DFT results

Q: What does PBEsol+D3(BJ) give for orthorhombic K2SnAs2 in Ibam?
A: The mean electron effective mass is 0.16 electron masses.

Task: estimate the r2SCAN meta-GGA result for trigonal W2MoO9 in P-3m1 (+1.6% strain applied along the [0001] axis) (remark: doubtful).
Answer: mean electron effective mass 0.24 electron masses

Task: estimate the vdW-DF-cx result for orthorhombic ordered BaZr0.5Ti0.5O3 in Pmm2 (+1% (010) biaxial strain).
Answer: mean electron effective mass 0.71 electron masses

Q: What does DFT-LDA give for trigonal ordered Sc0.25Al0.75N in P3m1?
A: The mean electron effective mass is 0.95 electron masses.